First-principles data

formula & symmetry & system & functional & ΔE_sub [eV] \\
\hline
GaAl₆P₄As₃ & Imm2 & C atom occupying a P lattice site (C_{P}) (site 2 of 2), 1 out of 8 & r2SCAN meta-GGA & 2.6 \\